GGA-PBEsol predicts that a CuInP2S6-type monolayer of CuInP2Se6 (at +4% biaxial strain, in a form with the mobile ion in the middle plane, moved towards the phosphorus, on the polar form's lattice) (remark: not checked against measurements) has a relative energy with respect to the polar structure of 121.72 meV per 10-atom cell.